| Compound | Symmetry | Case | Method | Remark | Result |
|---|---|---|---|---|---|
| PdSe₂(001) with a TiGe₂(001) overlayer | - | - | r2SCAN+rVV10 with HSE06 band edges | this method failed a lab check: a barrier's change between two metals on one substrate | n-SBH 0.31 eV |
| Mg2ZnN2 | I4/mmm | O on N's site, in equilibrium with the phases into which the crystal would decompose | r2SCAN with HSE06 band edges | further charges may be stable | formation energy at the VBM for charge state +1 -0.11 eV |
| C15 Ru₂Th | - | - | r2SCAN + spin-orbit coupling | - | magnetocrystalline anisotropy constant -0.19 MJ/m³; magnetic anisotropy ΔE -0.043 meV per magnetic atom |
| AlGa₄Au₃La₂ | P4̄m2 | - | r2SCAN meta-GGA | - | G 32.0 GPa; Young's modulus 86.6 GPa; universal anisotropy 0.51 |
| Ag₂GeTe₂S | Cmc2₁ | - | r2SCAN + spin-orbit coupling | The undoped crystal's own electrons and holes change the coefficient by 10 μV/K or more up to 10¹⁸ per cm³ at 300 K, up to 10¹⁹ at 600 K and up to 10²⁰ at 900 K, and the second set's often at heavier doping and lower temperature too. Those values, of which some even have their sign reversed, hang on the gap, and on giving electrons and holes the same relaxation time. r2SCAN usually makes a gap too narrow. HSE06 gives these bands a gap of 0.62 eV | intrinsic Seebeck coefficient along the a axis at 300 K -81 uV/K |
| Pmc21 InGaN2(010) [wurtzite (10-10)] on P3221 SiO2(10-10) | - | - | r2SCAN+rVV10 | - | work of separation 2.42 J/m^2; interfacial dipole -0.46 eV |
| MoV₂NbTe₈ | Pmm2 | - | r2SCAN+rVV10 | - | universal anisotropy 2.1 |
| Ag2CdGeTe2Se2 | Fmm2 | - | r2SCAN+rVV10 | - | Ag root mean square displacement (1D RMSD) at 0 K 0.058 angstrom; Cd root mean square displacement (1D RMSD) at 0 K 0.051 angstrom; Ge root mean square displacement (1D RMSD) at 0 K 0.044 angstrom; Te root mean square displacement (1D RMSD) at 0 K 0.045 angstrom; Se root mean square displacement (1D RMSD) at 0 K 0.048 angstrom |